Crystal; Space group; Case; Method; Result
Mn2Ir3Pd2; #139; -; r2SCAN meta-GGA; formation energy per atom -0.29 eV per atom
RaPb2TeSe2; P-3m1; (0001) surface; r2SCAN+rVV10; specific surface energy 0.49 J/m2
Ba6Ga12O23(O2); #5; -; r2SCAN meta-GGA; "hole self-trapping energy 1.43 eV; STH level depth 2.97 eV"
β1-trinickel silicide (211) surface; -; treated as non-magnetic; r2SCAN meta-GGA; vacuum work function 4.79 eV